{"compound": "CrTiB₄", "space_group": "P6/mmm, hexagonal", "method": "WC", "N(E) within ~0.4 eV of E_F [states/eV per atom]": 0.455, "spin polarization near the Fermi level [%]": 52.04, "maximum spin magnetic moment on a single atom [μB]": 1.567}